First-principles data

PBE+D3(BJ) run on ScNbP2Br2 (No. 6), isolated sheet, 3-layer slab (remark: doubtful) finished: electron affinity χ = 4.84 eV
PET-OMat-S (machine-learned potential) run on YAl4N5 (No. 12) finished: G_Hill = 108.8 GPa, aggregate Young's modulus Y (VRH) = 262.3 GPa, highest Gamma-point phonon wavenumber of the calculated cell = 751.3 cm^-1
mBJ run on InAlO3 (C2/m) finished: theoretical energy gap = 4.52 eV
MACE-MPA-0 (machine-learned potential) run on Pb2HfRuO6 (P4/mmm) finished: ΔHf = -1.88 eV/atom
PBE run on rhodium monoboride (No. 194) (remark: doubtful: it includes the strain energy of another functional's geometry) finished: ΔHf = -0.36 eV/atom
PET-OMat-S (machine-learned potential) run on TaNbRu2 (P4/mmm), (110) surface, 4.3 Å film finished: E_surf = 2.31 J m⁻²
PBEsol run on Sb3Ga3Se6Te2S, isolated sheet (remark: doubtful) finished: VBM depth below vacuum = 4.63 eV
PBE run on GeS, Sb substituting for S in a sheet, 12.5% Sb finished: theoretical max. energy gap near EF = 0.847 eV, theoretical electronic gap between occupied and empty levels = 0.000 eV
TPSS run on Y2ScAlN4 (No. 10), neutral Al on the Y site (site 2 of 2), 32-atom supercell, referenced to the pure elements (remark: doubtful: it includes the strain energy of another functional's geometry) finished: ΔEf = 1.32 eV
PET-OMat-S (machine-learned potential) run on In5NP3As (No. 44) (remark: without LO-TO splitting) finished: maximum zone-center phonon frequency (no LO-TO splitting) = 385 cm^-1
LDA run on Ga3NAs2 (No. 8) finished: average volume per atom = 18.1 Å3/atom
PET-MAD-S 1.6+D3(BJ) (machine-learned potential) run on BiSbBr6 (No. 5), isolated sheet, 1 layer thick finished: ΔHf = -0.89 eV/atom
MS2 run on PbSb2Te4, isolated sheet finished: theoretical max. energy gap near EF = 0.808 eV, theoretical electronic gap between occupied and empty levels = 0.808 eV
PBEsol run on CsCl-type cobalt monosilicide (110) surface (No. 221), 7.8 Å thick finished: net spin moment = 0.09 μ_B/atom
PBEsol run on Cs3As2I9 (No. 164) finished: average volume per atom = 40.6 Å3/atom
PBE+D3 run on La2Si3O9 (P63/m) (remark: doubtful: it includes the strain energy of another functional's geometry) finished: ΔHf = -3.02 eV/atom